We ran r2SCAN on La4CoNi3 (space group Pmm2) and found that its ⟨V_Bader⟩(La) is 24.1 Å^3, its ⟨V_Bader⟩(Co) is 21.2 Å^3 and its ⟨V_Bader⟩(Ni) is 21.2 Å^3.

When VNi₅Pt₆ (space group Cmmm) is calculated with r2SCAN, the ⟨V_Bader⟩(V) is 8.6 Å^3, the ⟨V_Bader⟩(Ni) is 10.1 Å^3 and the ⟨V_Bader⟩(Pt) is 16.6 Å^3.

When NbV₂W₃ (space group C2/m) is calculated with r2SCAN, the ⟨V_Bader⟩(Nb) is 15.6 Å^3, the ⟨V_Bader⟩(V) is 11.9 Å^3 and the ⟨V_Bader⟩(W) is 17.5 Å^3.

When La₂FeB₁₀ (space group Pbam) is calculated with r2SCAN, the ⟨V_Bader⟩(La) is 18.7 Å^3, the ⟨V_Bader⟩(Fe) is 10.9 Å^3 and the ⟨V_Bader⟩(B) is 8.8 Å^3.